We ran PBE+D3(BJ) on Cu2SbI in P3m1 and found that its volume is 25.6 Å³/atom. When HfGeSi4N8 in Pm is calculated with PBE, the mean electron mass is 0.51 m_e.